DFT results

When I at a substitutional site in diamond (C) (charge state +1) is calculated with HSE06 (partly with r2SCAN force constants) + T-matrix (remark: not checked against measurements; from a small supercell, whose images affect the defect strongly; the force constants are rough), the ν_res for phonon scattering is 5.7 THz. We ran r2SCAN on r2SCAN+rVV10 geometries on a Cl atom (bonded to Al of the surface) of reacted NbCl5 (split into Cl4Nb (on Al and O) and Cl (on Al)) on bare α-Al2O3(0001) (coverage 0.73 per nm²) (remark: other products may be lower) and found that its initial-state Bader charge of Cl (no core hole) is -0.81 e, its final-state Bader charge of Cl, including the core-hole charge is 0.01 e and its core-hole-induced increase in the adsorbate's Bader electron count (overestimates CT) is 0.16. We ran RPBE//rev-vdW-DF2 on Cu2O (space group Pn-3m, no. 224) (remark: not checked against measurements) and found that its ΔEf is -0.33 eV per atom. Measurements on Cu2O (Pn-3m) find a formation enthalpy of -168.6 kJ/mol (cubic). When the reaction SiBrI2* → SiI2* + Br* on Si-terminated TaSi2(10-12) is calculated with harmonic transition-state theory on rev-vdW-DF2 (remark: this method missed its lab check on barriers), the lg(k_fwd/s⁻¹) at 200 °C is 9.7, the lg(k_fwd/s⁻¹) at 300 °C is 10.2, the lg(k_fwd/s⁻¹) at 400 °C is 10.5 and the log10 kb (s⁻¹ per site, unit coverages) at 300 °C is 7.8. When the gas-phase reaction Co(MeCp)(C2H4)2 + H2 → CoH(C2H4)2 + MeCpH is calculated with PBE0-D3(BJ) (remark: not checked against measurements; the products need a change of spin; a lower saddle may have been missed; oxidative addition wasn't searched), the one-step activation enthalpy at 298 K relative to the separated reactants is 186.1 kJ mol⁻¹ and the activation entropy ΔS‡ at 298 K and 1 bar, elementary step, referenced to the isolated reactants is -90 J/(mol K). We ran r2SCAN+rVV10 on an epitaxial Mg film lattice-matched in plane to the bare MgO(100) substrate (2 atomic layers thick) and found that its WF is 3.50 eV, its shortest distance between the first layer and substrate O atoms is 2.30 Å and its layer-resolved Hirshfeld spin moment per atom of the top layer, absolute value is 0.00 μ_B. When Y at the Al position in ordered Ga0.125Al0.875N (space group Cm, no. 8) (ordered alloy, Wyckoff position 2a, coordinated by 4 N at an average distance of 1.90 Å) is calculated with r2SCAN, the N_unpaired (q = +1) is 1 and the N_unpaired (q = 0) is 0.0. We ran PBE0-D3(BJ)//ωB97X-D3(BJ) on the reactant-side complex (gas-phase protolysis, MoO2Br2 + H2O2 → MoO2(OOH)Br + HBr) (total electron spin 0) (remark: not checked against measurements) and found that its relative enthalpy ΔH at 298 K (isolated reactants taken as zero) is -31.4 kJ mol⁻¹. We ran LDA on HfO2 in the tetragonal P42/nmc phase with 6.25% scandium and 6.25% tantalum substitution on the cation sublattice (no applied stress, one SQS realization with cell contents Hf28Sc2Ta2O64) (remark: not checked against measurements) and found that its min(apc, bpc, cpc) is 4.999 Å, its middle pseudocubic lattice parameter is 5.003 Å and its largest pseudocubic lattice parameter is 5.103 Å. We ran RPBE on a single Mo adatom on the Mo_0.75Cr_0.25 surface alloy on Mo(110) (alloyed in the top layer only) (remark: not checked against measurements; the added element's arrangement is assumed) and found that its adatom migration barrier for hopping in the most favorable direction is 0.960 eV and its exchange diffusion barrier with a surface atom is 1.833 eV. When the adsorbed product of the step N-H* + MoF6 → N-MoF5* + HF on NH2/NH-terminated β-Si3N4(0001) with 6.0 NH2 nm⁻² and 6.0 NH nm⁻² (surface coverage 0.67 nm⁻²) is calculated with r2SCAN on r2SCAN+rVV10 geometries (remark: the product may have lower forms), the ΔE_vac (adsorbate-covered minus adsorbate-free surface) is 2.09 eV. When a pair made of Sn at the Si position and B at the Si position in alpha-quartz SiO2 (space group P3221, no. 154) (charge 0, spin 1/2, about C1 symmetry, nucleus: Sn with 4 O at 1.90 to 1.97 Å, part of the defect, 1.97 Å from the atom with the most spin) is calculated with PBEsol on HSE06 geometries (remark: the isotropic part lacks core polarization), the ¹¹⁹Sn isotropic hyperfine parameter is 218 MHz and the anisotropic ¹¹⁹Sn hyperfine coupling constant b (A∥ = a + 2b) is -8.20 MHz. When gaseous CF2=C=CF2 (name: tetrafluoroallene) is calculated with ωB97X-D3(BJ), the q_Hirshfeld per F atom is -0.04 e, the lowest C Hirshfeld atomic charge is -0.17 e and the highest q_Hirshfeld among the C atoms is 0.17 e. We ran HSE06 on r2SCAN geometries on an O atom (neighbours Ga at 1.84 Å (which has 3 O), Zn at 1.94 Å (4 O), In at 2.07 Å (5 O); 2.95 Å from the defect) at an O vacancy holding one H (charge 0; as H on metal; the missing O was bonded to 3 Ga; nearest metals Ga at 1.8 Å, Ga at 1.8 Å, Ga at 2.0 Å, Ga at 3.5 Å and Zn at 3.5 Å) in a-InGaZnO (In:Ga:Zn = 1:3:2) (remark: not checked against measurements; a learned potential made the glass; it may ionize in a larger cell; this form is never the stable one in HSE06) and found that its isotropic hyperfine interaction constant of the ¹⁷O nucleus is -49.9 MHz, its ¹⁷O HFC tensor principal value of least magnitude is -41.0 MHz, its intermediate-magnitude principal value of the ¹⁷O hyperfine tensor is -41.3 MHz and its ¹⁷O HFC tensor principal value of greatest magnitude is -67.2 MHz. We ran r2SCAN+rVV10//rev-vdW-DF2 on the reaction Al(CH3)(Cp)* → Al(CH3)* + (Cp)* on Al/Ni-terminated NiAl(110) (remark: the same calculation in rev-vdW-DF2 missed its lab check; the saddle is mainly another motion than the bond's breaking) and found that its forward barrier Ea,fwd, referenced to the adsorbed reactant is 0.03 eV. When three-coordinated Si bonded to one Ge, one O and one Si near the interface of HfO2/SiO2 on Si0.75Ge0.25(001) biaxially strained to Si (0.6 Å into the Si0.75Ge0.25 from interface 1, the upper (001) face of Si0.75Ge0.25 against SiO2, total charge 0, reaction: Si• + HF → Si-F + H) is calculated with HISS (remark: one path at one site in one model; the released atom ends up bonded, not free; an end point may not be fully relaxed; not checked against measurements), the ETS − EFS is 2.01 eV. We ran ωB97M-V/C-PCM//B3LYP-D4 on the wet-etch step in which HBr in water breaks the Hf-O bond of the HfO2 cluster model Hf(OH)3-OHf(OH)3 (with 3 extra waters treated explicitly, 1 mol L⁻¹ preassembled etchant, metal first coordinates the incoming group) (remark: this method missed its lab check; the metal has fewer neighbors than in many solids, so may react far more easily than its film; the metal may hold too few waters; ωB97M-V's barriers on metals are below measured ones; forms with a further bridge, which can be much lower, were left out) and found that its Gibbs free energy barrier at 25 °C (largest rise from the reactants or any preceding minimum) is 62.1 kJ mol⁻¹ and its per-bond log10 TST rate (rate in s⁻¹) for 1 M preassociated etchant at T = 25 °C is 1.9. We ran LDA on a 4-layer stack of WSi2N4 in AbBcBbA BcCaCcB CaAbAaC AbBcBbA stacking (site letters run upward through the stack, cations lowercase and anions uppercase) (remark: not checked against measurements) and found that its valence band edge Ev relative to the vacuum above the top surface is -4.912 eV and its conduction-band minimum (CBM) measured from the upper-surface vacuum level is -3.278 eV. We ran LAK on r2SCAN geometries on a Zn atom (bonded to 4 O; 3.81 Å from the defect) at an O vacancy holding two H (charge 0; as two H on metals; the missing O was bonded to 1 Ga and 3 Zn; nearest metals Zn at 2.0 Å, Zn at 2.1 Å, Ga at 2.6 Å, Zn at 2.8 Å and Zn at 3.3 Å) in a-InGaZnO (In:Ga:Zn = 1:3:6) (remark: such values missed their lab check; a learned potential made the glass) and found that its ⁶⁷Zn quadrupolar coupling constant C_Q is -31.4 MHz. When the O–Os pair (neutral atoms, isolated) (projectile: O, target: Os at rest, energy: lab frame, scattering: classical, potential: repulsive part, state: lowest found) is calculated with scalar-relativistic r2SCAN (remark: not checked against measurements), the nuclear contribution to the stopping cross section at 108 eV is 41.9 eV Å², the nuclear contribution to the stopping cross section at 325 eV is 80.6 eV Å², the nuclear contribution to the stopping cross section at 1084 eV is 145 eV Å² and the nuclear contribution to the stopping cross section at 3252 eV is 212 eV Å². We ran rev-vdW-DF2 on r2SCAN+rVV10 geometries on one triplet O2 molecule in fluorosilicate glass (SiOF) with 7% F (modelled as Si36F8O68) (at one cell's bottleneck, in a ring of 7 Si and 7 O atoms, centred 2.06 Å from the nearest atom of the undisturbed glass, closest contact O to O 2.57 Å) (remark: not checked against measurements; the glass is a bond-switching model; the search can miss sites where the gas takes an electron or reacts) and found that its Ea for permeation (highest transition state on the easiest route through the glass vs. the free gas) is 0.49 eV and its migration barrier from the lowest-energy site to the highest saddle point on the most favorable path through the glass is 0.76 eV. When the band of the Si-H stretch of SiH bonded to three Si (2 modes per cell) at the reacting site after the step SiH2Cl2(g) → SiH2Cl* + Cl* (at two bonded surface atoms (bare Si and bare Si)) on (110)-oriented silicon with hydrogen surface termination outside the reaction site (in-plane cell area of 1.3 nm²) is calculated with rev-vdW-DF2 (remark: not checked against measurements; the product may have lower forms), the integrated IR absorption intensity per cell, polarised along the surface normal is 9.4 km/mol. When the reaction SiCl4* → SiCl3* + Cl* on Si-terminated tetragonal MoSi2(112) precovered with 3.2 CH per nm² (in-plane cell area 1.24 nm²) is calculated with rev-vdW-DF2 (remark: the saddle is mainly another motion than the bond's breaking), the dTS(Si-Cl), breaking bond is 2.08 Å, the TS imaginary mode frequency with a frozen slab (absolute value) is 84 cm^-1, the net Bader charge on the adsorbate in the activated complex is -0.28 e and the ZPE(TS) − ZPE(reactant state) is -0.02 eV. We ran rev-vdW-DF2 on bis(1-dimethylamino-2-methyl-2-propoxo)germanium adsorbed on bare Cu(111) (associative (non-dissociative) adsorption at 0.67 nm⁻²) and found that its minimum Ge-Cu distance between adsorbate Ge and surface Cu is 2.38 Å. When one Mo atom on free-standing monolayer h-BN with a four-atom hole (one N and its three neighbours) whose 6 rim atoms are replaced by O is calculated with HSE06+rVV10 on r2SCAN+rVV10 geometries (remark: not checked against measurements; the top is a crossing of two electronic states; assumes that the spin changes freely), the activation energy for penetration of the sheet from the site where it lands is 0.96 eV. When the gas-phase reaction Ru(EtCp)(dmpd) + NH3 → Ru(EtCp)(NH2) + Hdmpd (dmpd: 2,4-dimethylpentadienyl) is calculated with PBE0-D3(BJ) (remark: not checked against measurements), the enthalpy of reaction at 298 K is 214.5 kJ mol⁻¹ and the reaction entropy at 298 K and 1 bar is 80 J/(mol K). When gaseous Ni(CO)3(NMe3) (name: tricarbonyl(trimethylamine)nickel) is calculated with r2SCAN-D4//ωB97X-D3(BJ) (remark: not checked against measurements), the adiabatic electron affinity (anion is a weakly bound complex of fragments) is 0.72 eV and the VDE of the anion (dissociated into weakly bound fragments) is 1.59 eV. When a Ga atom (neighbours O at 1.84, 1.85 and 1.92 Å; H at 1.58 Å; nearest metal Zn at 3.00 Å; 1.58 Å from the defect) at interstitial H (charge -1; as H on metal; nearest metals Ga at 1.6 Å, Zn at 2.1 Å, Ga at 2.7 Å, Ga at 3.1 Å and Ga at 3.2 Å) in a-InGaZnO (In:Ga:Zn = 1:2:1) is calculated with r2SCAN (remark: not checked against measurements; a learned potential made the glass; usually not the lowest form at this charge; includes a lasting rearrangement of the glass; without the cell's charged background, about 0.2 eV higher per unit of positive charge; with the core hole its sign may differ), the Ga 1s BE shift (initial state only) vs. mean Ga BE of the defect-free film is -0.42 eV and the initial-state Ga 1s core-level binding energy shift relative to the same atom in the defect-free structure is -0.39 eV. We ran HSE06 on r2SCAN geometries on an O atom (bonded to 2 In and 2 Zn at 1.96 to 2.18 Å) in amorphous In-Ga-Zn oxide (In:Ga:Zn = 3:1:1) (defect-free, quenched sample 4) (remark: such values missed their lab check; a learned potential made the glass) and found that its C_Q(¹⁷O) is 2.01 MHz. When wurtzite Ga0.75Sc0.25N with 12.5% Lu on the cation sublattice (no applied stress, one SQS realization with cell contents Ga30Sc12Lu6N48) is calculated with r2SCAN+rVV10 (remark: not checked against measurements), the a-axis length is 3.346 Å and the c lattice parameter is 5.177 Å. When a C atom (in C9H17HfN2; bonded to H, 2 C and Hf; one of 5 alike) of the adsorbed product of the step O-H* + HfCp(NMe2)3 → O-Hf(C5H5)(NMe2)2* + HNMe2 on OH-terminated m-HfO2(-111) (terminal OH: 2.3 nm⁻², bridging OH: 2.3 nm⁻²) (surface coverage 0.76 nm⁻²) is calculated with r2SCAN ΔSCF on r2SCAN+rVV10 geometries (remark: its lab check passed, but had no case like this; the product may have lower forms), the C 1s BE (vs. E_vac of the adsorbate-free surface, one-point calibration to experiment) is 289.61 eV. We ran B3LYP-D4/C-PCM on the third transition state in the aqueous cleavage of the Si-C bond of Si(CH2SiH3)2F-CH2SiH3 (a cluster model of SiC or SiCO) by water (3 further explicit waters, in pure water, associative path; at this point: Si-C breaks and 2 H transfers) and found that its d(Si–C) for the bond to the leaving group is 2.703 Å and its imag. freq. (abs. value) is 358 cm^-1.